We ran PBEsol+DMFT on GeCu2O4 (C2/c) and found that its maximum long-time d-shell magnetic moment in the paramagnetic phase is 0.856 μ_B and its largest instantaneous d-shell moment m_inst is 0.939 μ_B.

When VZrSe4 (P2/m) is calculated with PBEsol+DMFT, the maximum long-time d-shell magnetic moment in the paramagnetic phase is 1.185 μ_B, the largest instantaneous d-shell moment m_inst is 2.062 μ_B and the effective mass enhancement is 2.000.

We ran PBEsol+DMFT on a thin film exposing the (0001) face of In2AgNi2 (about 10 Å thick (on the ordered crystal's own axes), with Al for the outermost In) and found that its maximum long-time d-shell magnetic moment in the paramagnetic phase is 0.062 μ_B, its largest instantaneous d-shell moment m_inst is 0.945 μ_B and its effective mass enhancement is 1.212.

When Ir2Cr (P-62m) is calculated with PBEsol+DMFT, the maximum long-time d-shell magnetic moment in the paramagnetic phase is 0.334 μ_B, the largest instantaneous d-shell moment m_inst is 2.043 μ_B and the effective mass enhancement is 1.184.

When the (010) surface of TiTaAl4 (Cmcm) (6.1 Å film) is calculated with PBEsol+DMFT, the maximum long-time d-shell magnetic moment in the paramagnetic phase is 0.270 μ_B, the largest instantaneous d-shell moment m_inst is 1.690 μ_B and the effective mass enhancement is 1.133.

When the (10-11) CoIr surface (R-3m) (4.5 Å film) is calculated with PBEsol+DMFT, the maximum long-time d-shell magnetic moment in the paramagnetic phase is 0.975 μ_B, the largest instantaneous d-shell moment m_inst is 1.690 μ_B and the effective mass enhancement is 2.099.

When Fe2SrO6 (P-31m) is calculated with PBEsol+DMFT, the maximum long-time d-shell magnetic moment in the paramagnetic phase is 2.810 μ_B and the largest instantaneous d-shell moment m_inst is 3.081 μ_B.

We ran PBEsol+DMFT on the (0001) RhIr2Sc4 surface (R-3m) (14.6 Å film) and found that its maximum long-time d-shell magnetic moment in the paramagnetic phase is 0.000 μ_B, its largest instantaneous d-shell moment m_inst is 1.177 μ_B and its effective mass enhancement is 1.004.

We ran PBEsol+DMFT on InAgTi (C2/m) and found that its maximum long-time d-shell magnetic moment in the paramagnetic phase is 0.609 μ_B, its largest instantaneous d-shell moment m_inst is 1.744 μ_B and its effective mass enhancement is 1.626.

When the Li(Si) defect in Heusler FeCo2Si (1 in 8) is calculated with PBEsol+DMFT, the maximum long-time d-shell magnetic moment in the paramagnetic phase is 2.535 μ_B and the largest instantaneous d-shell moment m_inst is 2.742 μ_B.

We ran PBEsol+DMFT on Mn2BaPAs (I4mm) and found that its maximum long-time d-shell magnetic moment in the paramagnetic phase is 2.461 μ_B and its largest instantaneous d-shell moment m_inst is 2.954 μ_B.

When BaGd2CoO5 (Immm) is calculated with PBEsol+DMFT, the maximum long-time d-shell magnetic moment in the paramagnetic phase is 2.802 μ_B and the largest instantaneous d-shell moment m_inst is 2.846 μ_B.

When the Co(Mo) defect in D019 Ir3Mo (25% Co) is calculated with PBEsol+DMFT, the maximum long-time d-shell magnetic moment in the paramagnetic phase is 0.993 μ_B and the largest instantaneous d-shell moment m_inst is 1.752 μ_B.

We ran PBEsol+DMFT on Mn substituting for Ag in AgCuFe2O4 (P-6m2) (1 in 4) and found that its maximum long-time d-shell magnetic moment in the paramagnetic phase is 4.744 μ_B and its largest instantaneous d-shell moment m_inst is 4.768 μ_B.

When Fe3NbLi4O12 (P2) is calculated with PBEsol+DMFT (remark: not the ground state), the maximum long-time d-shell magnetic moment in the paramagnetic phase is 2.849 μ_B and the largest instantaneous d-shell moment m_inst is 3.109 μ_B.

When the (101) surface of RbCo2Se2 (I4/mmm) (7.4 Å film) is calculated with PBEsol+DMFT, the maximum long-time d-shell magnetic moment in the paramagnetic phase is 0.927 μ_B, the largest instantaneous d-shell moment m_inst is 1.606 μ_B and the effective mass enhancement is 1.993.

We ran PBEsol+DMFT on the Sb(Fe) defect in cubic FeBaO3 (Pm-3m) (1 in 7) and found that its maximum long-time d-shell magnetic moment in the paramagnetic phase is 3.948 μ_B and its largest instantaneous d-shell moment m_inst is 4.080 μ_B.

When Ru5Ni6Co (Immm) is calculated with PBEsol+DMFT, the maximum long-time d-shell magnetic moment in the paramagnetic phase is 0.877 μ_B, the largest instantaneous d-shell moment m_inst is 1.673 μ_B and the effective mass enhancement is 1.597.

When a 2D form of VNb3Te8 (R-3m) (2 layers) is calculated with PBEsol+DMFT (remark: not the ground state), the maximum long-time d-shell magnetic moment in the paramagnetic phase is 1.983 μ_B and the largest instantaneous d-shell moment m_inst is 2.546 μ_B.

We ran PBEsol+DMFT on Co5FeMn6 (Immm) and found that its maximum long-time d-shell magnetic moment in the paramagnetic phase is 3.003 μ_B and its largest instantaneous d-shell moment m_inst is 3.299 μ_B.

We ran PBEsol+DMFT on the neutral V(Al) defect (3-fold site) in Al3Co (P-3m1) (36-atom cell) and found that its maximum long-time d-shell magnetic moment in the paramagnetic phase is 0.391 μ_B and its largest instantaneous d-shell moment m_inst is 1.427 μ_B.

We ran PBEsol+DMFT on CrInCuS4 (Imma) and found that its maximum long-time d-shell magnetic moment in the paramagnetic phase is 3.052 μ_B and its largest instantaneous d-shell moment m_inst is 3.297 μ_B.

When the Cr(Ni) defect (site 1 of 2) in Ni3GeS4 (I-42m) (1 in 12) is calculated with PBEsol+DMFT, the maximum long-time d-shell magnetic moment in the paramagnetic phase is 3.440 μ_B and the largest instantaneous d-shell moment m_inst is 3.694 μ_B.

When the Ag(Ir) defect in Pt2IrMn (P4/mmm) (1 in 8) is calculated with PBEsol+DMFT, the maximum long-time d-shell magnetic moment in the paramagnetic phase is 3.681 μ_B and the largest instantaneous d-shell moment m_inst is 3.834 μ_B.

When InRuCo2C (Cmmm) is calculated with PBEsol+DMFT, the maximum long-time d-shell magnetic moment in the paramagnetic phase is 0.417 μ_B, the largest instantaneous d-shell moment m_inst is 1.495 μ_B and the effective mass enhancement is 1.818.

When Co9Ir5 (P3m1) is calculated with PBEsol+DMFT, the maximum long-time d-shell magnetic moment in the paramagnetic phase is 0.869 μ_B and the largest instantaneous d-shell moment m_inst is 1.652 μ_B.

When the (110) surface of NbMnRuIr (F-43m) (6.5 Å film) is calculated with PBEsol+DMFT, the maximum long-time d-shell magnetic moment in the paramagnetic phase is 3.957 μ_B and the largest instantaneous d-shell moment m_inst is 4.060 μ_B.

When Ni5Pt4 (C2/m) is calculated with PBEsol+DMFT, the maximum long-time d-shell magnetic moment in the paramagnetic phase is 0.384 μ_B, the largest instantaneous d-shell moment m_inst is 1.063 μ_B and the effective mass enhancement is 1.764.

When L12 Al3Ti (Pm-3m) is calculated with PBEsol+DMFT, the maximum long-time d-shell magnetic moment in the paramagnetic phase is 0.160 μ_B and the largest instantaneous d-shell moment m_inst is 1.655 μ_B.

We ran PBEsol+DMFT on the (110) AlTiZr2 surface (Fm-3m) (7.2 Å film) and found that its maximum long-time d-shell magnetic moment in the paramagnetic phase is 1.227 μ_B, its largest instantaneous d-shell moment m_inst is 1.950 μ_B and its effective mass enhancement is 1.662.

When the (11-20) PtMnBaO6 surface (P312) (7.7 Å film) is calculated with PBEsol+DMFT, the maximum long-time d-shell magnetic moment in the paramagnetic phase is 2.874 μ_B and the largest instantaneous d-shell moment m_inst is 3.098 μ_B.

We ran PBEsol+DMFT on Mn3N2 (I4/mmm) and found that its maximum long-time d-shell magnetic moment in the paramagnetic phase is 2.838 μ_B and its largest instantaneous d-shell moment m_inst is 3.210 μ_B.